Compound & Space group & Method & ΔEf [eV atom⁻¹] \\
\hline
Ta5Ga2As & I4/mcm & r2SCAN+rVV10 & -0.43 \\
Li2PbMgO4 & Pmn21 & DFT (r2SCAN) & -1.89 \\